Within r2SCAN+U, β-chromium arsenate is found to have a VBM offset between the two spin channels of 1.03 eV and an opposite-spin conduction band edge above the CBM of 0.62 eV.